tantalum nitride (Ta4N5) (I4/m, tetragonal), gold impurity atoms dissolved, chemical potentials bounded by the elemental phases or spontaneous vacancy formation, competing compounds not considered; optB86b-vdW on r2SCAN geometries (remark: not checked against measurements; a lower, disordered structure isn't counted; this route is in doubt); equilibrium activation energy for diffusion by the interstitial mechanism, relative to its most stable site (Ta-rich limit): 7.14 eV; equilibrium activation energy for diffusion by the interstitial mechanism, relative to its most stable site (N-rich limit): 6.08 eV